Calculated properties

Compound & Space group & Case & expt. & Functional & Remark & Result \\
\hline
Na₃Sc(BO₃)₂ & P-1 & - & - & r²SCAN & - & magnetic moment 0.00 μB/atom \\
CsNaLi3Cl5 & Pm & - & - & PBE0 & - & calculated least direct gap 7.22 eV; density 2.35 g/cm³ \\
Ba₂Sr & Cmcm & - & - & GGA-PBEsol & - & logarithmic mean energy of the phonons that couple 5.0 meV; product of λ and the phonons' mean square energy 8 meV² \\
Zr(CN₂)₂ & C2/m & - & - & r2SCAN+rVV10 & - & magnetic moment 0.00 μB/atom \\
Hg₃Te₂Cl₂ & I2₁3 & - & - & r2SCAN+rVV10 & - & density-of-states mass of the electrons 1.45 mₑ; electron mass in the lightest direction 0.49 mₑ; electron mass in the heaviest direction 0.49 mₑ; electrons' distance to the next band at their edge 0.00 eV; density-of-states mass of the holes 8.93 mₑ; hole mass in the lightest direction 2.24 mₑ \\
K₄Ge₂SiTe₆ & P1 & - & - & at 0 K, PBEsol & - & largest clamped Pockels coefficient r 5.86 pm/V; largest clamped n³r 128.7 pm/V; largest clamped n³r over the permittivity along the field 8.06 pm/V \\
Ba2Mn2OSe2F2 & I4/mmm & - & - & r²SCAN & - & formation energy -2.58 eV/atom \\
PbLuCuS₃ & Cmcm & - & - & r²SCAN & without LO-TO splitting & highest zone-center phonon 302 cm-1 \\
Ta₂AuBe₂ & P4/mbm & - & - & GGA-PBEsol & - & mean linear thermal expansion at 300 K in the full quasi-harmonic approximation by PBEsol 7.2 10⁻⁶/K; share of the positive part of the expansion at 300 K that modes with a negative Grüneisen parameter cancel, by PBEsol 0.0 % \\
S₃O₈ & P1 & - & - & r2SCAN+rVV10 & - & density 2.20 g/cm³; cohesive energy 4.01 eV/atom \\
Li₂B₂Se₅ & Cmcm & - & - & r²SCAN & - & magnetic moment 0.00 μB/atom \\
Sr₂NF & I4₁/amd & - & - & r²SCAN & - & density 4.57 g/cm³; energy above competing phases 17 meV/atom; cohesive energy 4.37 eV/atom \\
Sc2Nb2C3 & R-3m & - & - & r2SCAN+rVV10 & - & spin polarisation of the current, negative for the minority spin 0.0 %; root-mean-square Fermi velocity 5.29 10⁵ m/s; lowest plasma frequency of any direction 2.19 eV; resistivity times mean free path 23.5 10⁻¹⁶ Ω m²; resistivity times mean free path, along the best axis 18.4 10⁻¹⁶ Ω m²; resistivity times mean free path, along the worst axis 53.0 10⁻¹⁶ Ω m² \\
Ra₃Al₂Ge₂ & Immm & - & - & r²SCAN & - & magnetic moment 0.00 μB/atom \\
LiBa2Fe2N3 & C2/c & gap: own, wavelength: 589, thickness: 500 & - & r2SCAN with independent particles and r2SCAN's gap, where absorption reaches 1 per μm & by direct transitions alone, 0.11 eV above the indirect gap & photon energy at which absorption reaches 1 per μm 0.82 eV \\
NiPdGe & P-62m & - & - & r²SCAN & - & magnetic moment 0.00 μB/atom \\
Ni₃InSnS₂ & R-3m & - & - & r²SCAN & the magnetic order is undecided & largest atomic moment 0.08 μB; magnetisation 0.03 T; size of the spin polarisation at Fermi level 8 %; lead of parallel spins over the best other order 0.0 meV per magnetic atom \\
HfRe & Fd-3m & - & - & r²SCAN & - & width of the hyperbolic range of photon energy 0.00 eV; chroma C* 5; lightness L* 81; redness a* -1; yellowness b* 5; least plasma energy over polarisations 6.95 eV \\
Mg2PtO4 & Imma & - & - & r²SCAN & - & magnetic moment 0.00 μB/atom \\
TaOCl₃ & Immm & - & - & r2SCAN+rVV10 & - & volume 23.7 Å³/atom \\
MgGa2Te4 & I-4 & - & - & HSE06 & - & calculated least direct gap 2.25 eV \\
KNaTeS₂ & Cmc2₁ & - & - & r²SCAN & - & formation energy -0.88 eV/atom \\
post-titanite CaGe₂O₅ & - & - & CaGe2O5 (phase not stated): density = 4.86 g/cm³ & r²SCAN & - & density 5.08 g/cm³; energy above competing phases -12 meV/atom; cohesive energy 5.29 eV/atom \\
TcSb₂ & Pnnm & - & - & r²SCAN & - & volume 22.4 Å³/atom \\
Pb2CdO2I2 & C2/m & - & - & HSE06 & - & calculated band gap 3.03 eV \\
Cs₂LiRhCl₆ & P-3m1 & - & - & r2SCAN+rVV10 & - & calculated least direct gap 2.11 eV \\
CsNbMoO6 & Ima2 & - & - & r²SCAN & - & largest coupling of a longitudinal thickness vibration 18.6 %; largest longitudinal piezoelectric strain coefficient 48.0 pC/N; largest longitudinal piezoelectric stress coefficient 3.01 C/m²; largest transverse coefficient e31,f of a clamped film 4.73 C/m²; largest longitudinal piezoelectric voltage coefficient 78.3 mV m/N; largest harvesting figure e31,f²/ε 45.4 GPa \\
LiSrBr₃ & R3c & - & - & r²SCAN & without LO-TO splitting & highest zone-center phonon 232 cm-1 \\
Pa₃Co₃Sb₄ & I-43d & - & - & r²SCAN & - & volume 20.2 Å³/atom \\
LiMn2CuAs2 & P42/nmc & - & - & r²SCAN & - & formation energy -0.46 eV/atom \\
NbBr₂F₂ & I4/mmm & - & - & rev-vdW-DF2 & - & volume 25.1 Å³/atom \\
LuBeF₅ & Pnma & - & - & r²SCAN & - & formation energy -3.98 eV/atom \\